Simulation summary

crystal  space group  system  theory  result
Zn6TiO8  #225  uniaxial [111] strain of -0.75%  HISS  calculated smallest direct gap 4.354 eV
MnAlSi  #139  same cell size and shape as MnGaSi  HSE06  electronic density of states near the Fermi level (within about 0.2 eV) 0.208 states/eV per atom
Cu2CdSnS2Te2  #42  P = 0.5 GPa  HSE12s  calculated band gap 0.64 eV
Zr2Ru3In  #123  -  PET-MAD-S 1.6 (machine-learned potential)  bulk modulus B 152 GPa